compound	case	method	remark	result
aluminum arsenide	Cᵢ	r2SCAN meta-GGA	-	QTAIM charge of the C atom with the defect in the +1 charge state -1.71 e; QTAIM charge of the C atom with the defect in the 0 charge state -1.75 e; QTAIM charge of the C atom with the defect in the -1 charge state -2.35 e; QTAIM charge of the C atom with the defect in the -2 charge state -2.41 e
the third transition state in the aqueous cleavage of the Si-O bond of Si(OH)3-OSiH3 (a cluster model of SiO2) by HF2⁻	2 further explicit waters, etchant at 1 mol/L, associative path; at this point: Si-O breaks	ωB97M-V/SMD//B3LYP-D4	-	Wiberg bond order between the central Si and the leaving O 0.24; IAO partial charge of the central Si 1.93 e; partial charge on the leaving oxygen from intrinsic atomic orbital analysis -0.88 e
gaseous RhH(CO)	name: carbonylhydridorhodium	PBE0-D3(BJ)//ωB97X-D3(BJ)	not checked against measurements	vertical IP 8.20 eV; adiabatic ionization energy 8.13 eV; vertical electron affinity (VEA) 0.59 eV; electron affinity (adiabatic) 1.23 eV; vertical detachment energy (VDE) of the anion 2.09 eV
SiH(NMe2)3 adsorbed on amorphous Al2O3 with 7.2 F per nm²	intact molecule, surface coverage 0.90 nm^-2	r²SCAN+rVV10	one small patch, and a learned potential made the glass; the surface is metastable, as it has a lower form	net charge of the adsorbed species by Bader partitioning 0.08 e; adsorption-induced vacuum level shift -1.53 eV